Simulation summary

According to rev-vdW-DF2, substitutional O at a site 2.2 Å below the Rh(111) surface (O relaxes off the site) (remark: this method missed its lab check on pure metals) has a substitution energy of O for Rh (O referenced to gas-phase H2O minus H2, Rh to solid Rh) of 3.40 eV and an energy of segregation from the corresponding site 4.3 Å deep to this site (negative if favorable) of -0.28 eV. At the HSE06 on r2SCAN+rVV10 geometries level, a substrate-free HfO2 film with a thickness of 8 cation layers, cut parallel to the (101) plane of the polar Pca21 crystal (polar axis c, with 1 × (OH⁻ added on the positive face and H⁺ added on the negative face) per 36 Å² cell) (remark: not checked against measurements; sensitive to the arrangement of H; the k-mesh can miss a band edge) shows an electron affinity E_vac − E_C (bulk E_C, surface with positive bound polarization charge) of 1.02 eV and an E_vac − E_CBM(bulk) at the negative polar face of 0.74 eV. According to r2SCAN + transition-state theory, V_O defect in amorphous InGaZnO4 generated with a cooling rate of 3 K/ps (168-atom sample no. 6) (remark: a learned potential made the glass; not checked against measurements) has a diffusion activation energy of the defect (charge state +2, 100–400 °C) of 1.33 eV and a base-10 logarithm of the diffusivity prefactor D_0 in cm²/s in the +2 charge state, 100–400 °C of -1.4. According to rev-vdW-DF2//r2SCAN+rVV10, the reaction [C6H5N]H* + Ru(EtCp)2 → [C6H5N]Ru(EtCp)* + EtCpH (Ru(EtCp)2 = bis(ethylcyclopentadienyl)ruthenium) at a full inhibitor layer of aniline (bound by aniline + OH* → C6H6N* + H2O; 3.9 per nm²) on a-Ta2O5 with an OH site density of 4.7 sites/nm² (1.27 nm² cell) (remark: not checked against measurements; a spectator ligand has slipped on or left its metal; one patch of a glass that a learned potential made; the slab has a lower form) has a ΔE_rxn (separated reactants → adsorbed products) of 2.60 eV. According to r2SCAN+rVV10, the reaction Si-H + HF → Si-F + H2 of one molecule with one Si-H bond in amorphous SiCN:H dielectric whose H atomic fraction is 21% (represented by Si46N32C26H28) (at one 1.48 Å bond picked for a low product, with the attacked Si bonded to 1 H and 3 N, and the leaving H to 1 Si, with the molecule beside it, before it reacts) (remark: the glass is a bond-switching model) has a leaving-group distance d(Si–H_lg) at the attacked Si of 1.47 Å, a Si(attacked)–F(molecule) distance of 2.90 Å, a separation between the incoming molecule's F and the transferred H of 1.00 Å and a distance of the transferred hydrogen atom from the leaving hydrogen atom of 3.08 Å. According to HSE06 ΔSCF on r2SCAN+rVV10 geometries, a surface N atom (bonded to H and Si, and to Hf of the adsorbate; level with the adsorbate-free surface's top heavy atom) beside the adsorbed product of the step N-H* + N-HfCl3* → (N)2HfCl2* + HCl (earlier: HfCl4 binds at N-H and loses Cl as HCl) on (0001) surface of β-Si3N4 with NH2 and NH coverages of 6.0 and 6.0 nm⁻² (coverage 0.67 per nm²) (remark: its lab check passed, but had no case like this; the product may have lower forms) has a N 1s core ionization energy (relative to the vacuum level of the surface with no adsorbate, calibrated using one experimental peak) of 400.82 eV and a N 1s core-level shift with respect to the substrate line of 0.39 eV. According to ωB97M-V/SMD//B3LYP-D4, the second intermediate in the aqueous cleavage of the Y-O bond of YCl2(H2O)-OY(OH)2(H2O) (a cluster model of Y2O3) by H2O2 (keeping its O-O bond) (3 further explicit waters, etchant at 1 mol/L, a path on which the metal first binds the new group; at this point: with the bond whole and a new group other than water on the metal) has an Y-O Wiberg bond order (bond to the leaving group) of 0.36, a q_IAO(central Y) of 1.18 e and a charge of the departing O atom in the intrinsic atomic orbital basis of -0.82 e. According to B2GP-PLYP-D3(BJ)//ωB97X-D3(BJ), the gas-phase ion-pair formation e⁻ + Al(CH2tBu)Cl2 → Al(CH2tBu)Cl⁺ + Cl⁻ + e⁻ (remark: not checked against measurements) has a thermochemical threshold E_th(0 K) of 7.92 eV. At the PBEsol ΔSCF on r2SCAN geometries level, substitutional zinc on the hafnium site (ZnHf) in ordered Hf0.5Zr0.5O2 (space group #7) (polar orthorhombic phase, Hf and Zr in alternate (001) planes, charge -2, atom: Zr with 7 O at 1.98 to 2.27 Å, 3.5 Å from the defect) (remark: such values missed their lab check, which had only other elements) shows a Zr 3d core-level shift relative to the perfect crystal of -0.45 eV. At the r2SCAN + a Boltzmann size-effect model level, CaCu2Ge2 (space group #139) ((100) top surface, current along [010], single crystal with fully diffuse surfaces) (remark: not checked against measurements; its bulk resistivity comes from a calculation that missed its lab check) shows a film resistivity ρ at t = 5 nm, T = 295 K of 24.9 uOhm cm, a film resistivity ρ at t = 10 nm, T = 295 K of 18.5 uOhm cm and a film resistivity ρ at t = 20 nm, T = 295 K of 15.0 uOhm cm. According to ωB97M-V//ωB97X-D3(BJ), the gas-phase dissociative electron attachment e⁻ + HfCl(NH2)2 → Hf(NH2)2 + Cl⁻ (remark: not checked against measurements; the spin-orbit correction may lower a closed shell slightly too much) has a thermochemical threshold E_th(0 K) of 1.57 eV. According to RPBE ΔSCF on r2SCAN+rVV10 geometries, a C atom (bonded to 3 H and Si; C-Si 1.90 Å) of intact adsorbed SiMe4 on O(2×2)/Ru(0001) surface with hcp-site O at 1/4 ML coverage (coverage 0.99 per nm²) (remark: its lab check passed, but had no case like this) has a binding energy of the C 1s photoemission line (zero at the Fermi level, calibrated using one measured line) of 283.52 eV.